Simulation summary

When the NiFe2 (102) surface [I4/mmm] is calculated with r²SCAN, the surface energy γ is 2.3 J m⁻². We ran GGA-PBEsol on the Zr2N (301) surface [P42/mnm] and found that its surface energy γ is 2.3 J m⁻².